DFT results

BaAu2ZnSn in I-4m2, No. 119 | r2SCAN | formation energy: -0.57 eV per atom
Na2NpO2F4 in C2/m | r2SCAN | formation energy: -3.10 eV per atom
BaMg2Ag4Zn in R-3m | r2SCAN | formation energy: -0.13 eV per atom
Ba3NCl3 in C2/m, No. 12 | r2SCAN+rVV10 | formation energy: -2.19 eV per atom
CaCu9Cd2 in P4/mbm | r2SCAN | formation energy: -0.08 eV per atom
ZrPt in Pnma, No. 62 | r2SCAN | formation energy: -1.19 eV per atom; vs observed: ZrPt (Cmcm): formation enthalpy -190 kJ/mol, or -0.99 eV/atom
BiNiF5 in C2/c | r2SCAN+U | formation energy: -2.42 eV per atom
Zr4TiZn3 in P4/mmm, No. 123 | r2SCAN | formation energy: -0.23 eV per atom